First-principles data

PET-OMAD-S (machine-learned potential) predicts that the ZrPdSb(001) surface in Pnma (slab thickness = 4.0 Å) has a surface energy of 1.42 J m⁻². PBEsol predicts that a neutral Sc-on-In antisite in Sc3InAl2N6 in Pmmm (supercell of 48 atoms) has a theoretical width of the largest electronic gap close to EF of 0.650 eV and a theoretical ε(lowest unoccupied) − ε(highest occupied) of 0.650 eV. r²SCAN predicts that Pt2AuZn6 in C2/m has a cell parameter a of 8.553 Å, a b-axis lattice constant of 3.847 Å and a lattice constant c of 8.261 Å. r²SCAN gives the (10-10) surface of La2Cu3Si in P63/mmc (14.3 Å film) a surface energy of 0.99 J m⁻². HISS predicts that In substituting for Ga in MnGa2SbO8 in Cmmm (1 in 4) (remark: doubtful: the cells may differ in a second way, such as a distortion that only some of them made, so their differences needn't come from the stated change) has a density of states within about 0.4 eV of the Fermi energy of 0.000 states/eV per atom and a maximum site-projected spin moment of 2.781 μ_B. PET-OMAD-S (machine-learned potential) gives InAl4PSb4 in I-4 a stiffness matrix element C44 of 35.58 GPa, a ν (Hill average) of 0.285, a Vickers hardness (empirical model) of 4.067 GPa, a longitudinal wave speed cL in a polycrystal of 4.508 km s⁻¹, a speed of sound (shear waves, polycrystal) of 2.473 km s⁻¹ and a Debye temperature (elastic) of 270.5 K. PBEsol gives Ti substituting for Bi (6-fold site) in MnBi2Te4 in P-1 (1 in 8) (remark: not the ground state; doubtful: the moment doesn't fit the electron count, so bands are partly filled on this k-mesh) a theoretical ε(lowest unoccupied) − ε(highest occupied) of 0.000 eV. HSE06 predicts that a (11-20) film of YbHg2 (about 10 Å thick, with Mg for the outermost Hg) has a theoretical Eg of 0.00 eV. r²SCAN predicts that Hg incorporated on the Tl sublattice (site 1 of 4) in Tl4SiS4 in Cc (1 of 16 replaced) has a total spin moment ms of the cell of 1 μ_B and a maximum site-projected spin moment of 0.207 μ_B. r²SCAN predicts that the GaAlN2(100) surface in Pca21 (slab thickness = 10.9 Å) has an average nearest-neighbour interatomic distance of 1.850 Å, a z_max − z_min of the slab's atomic positions of 9.022 Å and a minimum atomic pair distance r_min of 1.761 Å. LDA gives a neutral missing Zn atom in Ti3Zn2N in P4132 (supercell size: 24 atoms, reference: pure elements) (remark: doubtful: it includes the strain energy of another functional's geometry) a formation energy E_f of 2.55 eV. HSE12s+SOC gives the Zr2PdH2(100) surface in I4/mmm (slab thickness = 4.7 Å) a density of states within about 0.2 eV of the Fermi energy of 0.514 states/eV per atom. r²SCAN gives a neutral missing Cd atom in Mg3CdSe4 in P-43m (supercell size: 32 atoms, reference: pure elements) a formation energy E_f of 4.37 eV. SevenNet-l3i5 (machine-learned potential) predicts that Re incorporated on the W sublattice in WMo2Al in P42/mmc (1 of 8 replaced) has a substitution energy E_sub of -0.07 eV. r²SCAN predicts that a neutral missing Li atom in LiSr2AgO4 in P4/mmm (supercell of 32 atoms) (remark: doubtful: the moment doesn't fit the electron count, so bands are partly filled on this k-mesh) has a total spin moment ms of the cell of 0.777 μ_B and a maximum site-projected spin moment of 0.127 μ_B. HSE06 predicts that a (110)-oriented slab of GdCrO4 (thickness ≈ 10 Å, S substituted for the outermost O) has a theoretical Eg of 0.00 eV.